First-principles data

In5BN3P3 in P3m1, trigonal was studied in PET-MAD-S 1.6 (machine-learned potential), where its shear modulus (Hill average) equals 38.53 GPa, its Young's modulus (Hill average) equals 102.2 GPa, its elastic constant C11 equals 139.8 GPa, its elastic constant C12 equals 62.08 GPa, its elastic constant C13 equals 69.66 GPa and its elastic constant C33 equals 216.7 GPa. A neutral Ga-on-Si antisite defect in PtGaSi in P4/nmm, tetragonal (24-site supercell) was studied in MS-B86bl, where its density of states within about 0.4 eV of the Fermi level equals 0.342 states/eV per atom.